First-principles data

* orthorhombic Cu2LaBa2TlO7 (Pmm2): r²SCAN electron effective mass 0.95 m₀
* tetragonal Hf-Au-Ga compound Hf2AuGa2 (P4/mbm): r²SCAN average imaginary part of the interband relative permittivity (800–2500 nm) 25
* tetragonal Sr2Ir3CuGe4 (strontium iridium copper germanide) (P-4m2): r²SCAN average Bader volume per Sr atom 17.1 Å³, average Bader volume per Ir atom 24.2 Å³, average Bader volume per Cu atom 14.9 Å³, average Bader volume per Ge atom 16.7 Å³
* Sr3Ir4Sn4 (I-43m): r²SCAN shortest Ir–Sn bond length 2.57 Å, shortest Sr–Sn bond length 3.33 Å
* rhombohedral KTl2Np3S8 (potassium thallium neptunium sulfide) (R3m): r²SCAN+rVV10 net magnetization 0.57 Bohr magnetons per atom
* vacancy-ordered double perovskite cesium tin(IV) bromide: r²SCAN+rVV10 electric field gradient Vzz at Cs 0.00 ×10²¹ V/m², electric field gradient Vzz at Sn 0.00 ×10²¹ V/m², electric field gradient Vzz at Br 36.4 ×10²¹ V/m², (Vxx − Vyy)/Vzz at the Br site 0.00, magnitude of e²qQ/h at the Br site 272 MHz, highest Br NQR frequency 136 MHz
* rhombohedral ScYAsSe (R3m): r²SCAN electric field gradient Vzz at As 0.66 ×10²¹ V/m², (Vxx − Vyy)/Vzz at the As site 0.00, magnitude of e²qQ/h at the As site 4.93 MHz, highest As NQR frequency 2.47 MHz, electric field gradient Vzz at Se 0.55 ×10²¹ V/m², (Vxx − Vyy)/Vzz at the Se site 0.00
* rhombohedral CsTl2Sc3F12 (cesium thallium scandium fluoride) (R-3m): r²SCAN volume 18.9 Å3/atom